First-principles data

crystal	space group	functional	energy of mixing from Ba2ZrTiO6 and Ba2ZrHfO6 in the P4mm structure [meV/atom]
Ba4Zr2HfTiO12	I4mm	DFT-PBEsol	8.323